Computed values

CrFe2ScN (space group P4/mmm), keeping the MoFe2ScN lattice by TM → density of states within about 0.4 eV of the Fermi level 0.733 states/eV per atom, spin polarisation near the Fermi level -10.24 %, largest spin moment on one atom 1.878 μB
ordered La3AsSe1.5S0.5 (space group C2), keeping the La6P2Se3S lattice by GGA-PBEsol → density of states within about 0.4 eV of the Fermi level 0.468 states/eV per atom
Ge5Sb3 (space group Pm-3m) by HSE06 hybrid DFT → density of states within about 0.4 eV of the Fermi level 0.479 states/eV per atom, highest zone-centre vibration of the computed cell 144.2 cm⁻¹
LuAg2In (space group I4/mmm) by GGA-PBEsol → density of states within about 0.4 eV of the Fermi level 0.338 states/eV per atom
LuWO4 (space group P2/c), +2.4% (010) biaxial strain by GGA-PBEsol → density of states within about 0.4 eV of the Fermi level 0.486 states/eV per atom, energy relative to the unstrained cell 11.32 meV/atom, mean in-plane stress, positive in tension 6.361 GPa
Nb4VCrC2N4 (space group Cm), +3% (100) biaxial strain by HSE06 hybrid DFT → density of states within about 0.4 eV of the Fermi level 0.256 states/eV per atom, energy relative to the unstrained cell 39.71 meV/atom, mean in-plane stress, positive in tension 20.39 GPa
Mg8Cu2AlZn (space group P422), +1% uniaxial strain along [001] by r2SCAN+D3(BJ) → density of states within about 0.4 eV of the Fermi level 0.334 states/eV per atom
Cu2PbGe3As6 (space group P1) by BEEF-vdW → density of states within about 0.4 eV of the Fermi level 0.150 states/eV per atom